Task: estimate the r2SCAN result for the (101) surface of UNi2B2C [I4/mmm] (ending in half a plane of U over Ni).
Answer: surface formation energy 2.28 J/m²

Task: estimate the r2SCAN result for VB₃(101̄1) surface [R3̄m, #166] (terminated by B over B and B).
Answer: surface formation energy 3.32 J/m²

Task: estimate the r2SCAN result for BeP₂(110) surface [C2/c, #15] (terminated by 2 P over BeP).
Answer: surface formation energy 1.11 J/m²

Task: estimate the r2SCAN+U+rVV10 result for CoPO₃F·3H₂O(010) surface [P1̄, #2] (terminated by H over H and F).
Answer: surface formation energy 0.27 J/m²

Task: estimate the r2SCAN result for the (100) surface of LiZn(SO4)F [Pnma] (ending in O over ZnSO2).
Answer: surface formation energy 0.59 J/m²

Q: What does r2SCAN give for NaCl-type PaN(110) surface (terminated by a half layer of PaN over PaN)?
A: The surface formation energy is 2.46 J/m².

Task: estimate the r2SCAN result for Np₂Co₂In(110) surface [P4/mbm, #127] (terminated by a half layer of In over Np).
Answer: surface formation energy 1.37 J/m²

Q: What does r2SCAN give for KZn(BH₄)Cl₂(101̄) surface [P2₁/m, #11] (terminated by Cl over H and ZnBH₂)?
A: The surface formation energy is 0.12 J/m².

Q: What does r2SCAN give for PrRhSi₂(001) surface [Cmcm, #63] (terminated by PrRhSi₂ over PrRhSi₂)?
A: The surface formation energy is 1.34 J/m².

Task: estimate the r2SCAN result for the (101) surface of CaRu2As2 [I4/mmm] (ending in As over Ru).
Answer: surface formation energy 1.48 J/m²

Task: estimate the r2SCAN result for BaSr₂AlO₄F(101) surface [I4/mcm, #140] (terminated by a half layer of O₂F over Sr, O, BaAl, O, Sr, O₂F and Sr).
Answer: surface formation energy 0.98 J/m²

Q: What does r2SCAN give for TiCoPtZn(100) surface [F4̄3m, #216] (terminated by a half layer of TiZn over CoPt)?
A: The surface formation energy is 2.60 J/m².

Task: estimate the r2SCAN result for MnPd₅S(001) surface [P4/mmm, #123] (terminated by a half layer of S over 2 Pd).
Answer: surface formation energy 0.83 J/m²

Q: What does r2SCAN give for the (001) surface of Zr3AsN [Cmcm] (ending in half a plane of ZrAs over Zr)?
A: The surface formation energy is 2.07 J/m².

Q: What does r2SCAN give for BaOs₂P₂(001) surface [I4/mmm, #139] (terminated by a half layer of Ba over P)?
A: The surface formation energy is 0.74 J/m².

Q: What does r2SCAN+U give for FeVO₄·H₂O(010) surface [P1̄, #2] (terminated by H (out of OH) over O, H, O (out of OH) and Fe)?
A: The surface formation energy is 0.43 J/m².